Calculated properties

| Formula | Case | Theory | Smallest bond length r(Ce–O) to a ligand carboxyl group [angstrom] | Largest distance from Ce to a coordinated carboxyl O atom [angstrom] | Shortest Ce–N(amine) bond length [angstrom] | Longest Ce–N(amine) bond length [angstrom] | Shortest Ce–O(aqua) bond length [angstrom] | Ce–H2O bond length (max) [angstrom] |
|---|---|---|---|---|---|---|---|---|
| aqueous [Ce(C10H12N2O8)(H2O)2] | distorted dodecahedral, singlet, ligand bound by 2 amine N and 4 carboxyl O; ligand, in any protonation state: ethylenediaminetetraacetate | B3LYP-D4/C-PCM with no outer waters | 2.263 | 2.285 | 2.682 | 2.693 | 2.527 | 2.532 |